Computed values

| crystal | space group | theory | result |
|---|---|---|---|
| monoclinic NpKRb2O4 | #12 | r2SCAN meta-GGA | magnetisation 0.16 T |
| tetragonal AgCu3La2As4 | #115 | r2SCAN meta-GGA | bulk modulus 93 GPa |
| Cs2AgPdCl5 | P4/mmm | r2SCAN+rVV10 | mean Bader basin volume (Cs) 36.7 Å³; mean Bader basin volume (Ag) 18.4 Å³; mean Bader basin volume (Pd) 24.5 Å³; mean Bader basin volume (Cl) 28.6 Å³ |
| C7H5FeNO5 | P21/c | r2SCAN+rVV10 shifted to the HSE06 gap | refractive index at long wavelengths 2.14; electronic permittivity 4.60; refractive index at 589 nm 1.22; birefringence at long wavelengths 0.772; birefringence at 589 nm 0.780; onset of direct absorption at 1 per μm 1.54 eV |
| orthorhombic Zr5Sb | #65 | r2SCAN meta-GGA | shear modulus 33.5 GPa; Young's modulus 90.5 GPa; Poisson ratio 0.35; density 7.06 g/cm³; hydrostatic bulk modulus 99.8 GPa; universal anisotropy index 4.4 |
| monoclinic BaHI2 | #12 | r2SCAN+rVV10 shifted to the HSE06 gap | refractive index at long wavelengths 1.86; electronic permittivity 3.47; refractive index at 589 nm 1.91; birefringence at long wavelengths 0.056; birefringence at 589 nm 0.062; Abbe number 24 |
| Pt8Zn | I4/mmm | r2SCAN meta-GGA | states at the Fermi level per eV per atom of its element (Pt 5d) 0.89; states at the Fermi level per eV per atom of its element (Zn 3d) 0.008 |
| orthorhombic CoZr2B6 | #55 | r2SCAN meta-GGA | mean Bader basin volume (Zr) 11.5 Å³; mean Bader basin volume (Co) 9.8 Å³; mean Bader basin volume (B) 8.5 Å³ |